First-principles data

Formula, Case, Method, Result
reaction OH* → H* + O* on Mo/N-terminated β-Mo2N(001), -, rev-vdW-DF2, O-H distance in the transition state (breaking bond) 1.39 Å; magnitude of the transition state's imaginary frequency (rigid slab) 1271 cm-1; net Bader charge on the adsorbate in the transition state -0.98 e; zero-point correction to the forward barrier -0.21 eV
"reaction of adsorbed N,N'-dimethylacetamidinate with adsorbed HCOOH to give adsorbed N,N'-dimethylacetamidine and adsorbed HCOO on Ru(0001)", "HMe-amd: N,N'-dimethylacetamidine, Me-amd: N,N'-dimethylacetamidinate", rev-vdW-DF2, O-H distance in the transition state (breaking bond) 1.15 Å; N-H distance in the transition state (forming bond) 1.40 Å; magnitude of the transition state's imaginary frequency (rigid slab) 684 cm-1; net Bader charge on the adsorbate in the transition state -0.84 e; zero-point correction to the forward barrier -0.11 eV
reaction Hdmap* → dmap* + H* on Ni-terminated δ-Ni2Si(100) (axes b < a < c), "Hdmap: 1-dimethylamino-2-propanol, dmap: 1-dimethylamino-2-propoxide", rev-vdW-DF2, O-H distance in the transition state (breaking bond) 1.52 Å; magnitude of the transition state's imaginary frequency (rigid slab) 690 cm-1; net Bader charge on the adsorbate in the transition state -0.31 e; zero-point correction to the forward barrier -0.22 eV
"loss of one H atom from adsorbed CH3OH to the surface, forming CH3O* and H*, on Al-terminated Al3Ti(110)", -, rev-vdW-DF2, O-H distance in the transition state (breaking bond) 1.32 Å; magnitude of the transition state's imaginary frequency (rigid slab) 1280 cm-1; net Bader charge on the adsorbate in the transition state -0.91 e; zero-point correction to the forward barrier -0.20 eV